We ran PBEsol on Nb2TiO6 [C2/c] and found that its average volume per atom is 10.8 A^3/atom. We ran r2SCAN on AlLa2Si [Amm2, orthorhombic] (-3% biaxial strain in the (010) plane) and found that its average volume per atom is 26.5 A^3/atom. When GaInAg2Pt4 [P4/mmm, tetragonal] (+1% biaxial strain in the (001) plane) is calculated with PBEsol, the average volume per atom is 15.9 A^3/atom. When Fe6SnSi [P4/mmm] is calculated with PBEsol, the average volume per atom is 11.9 A^3/atom.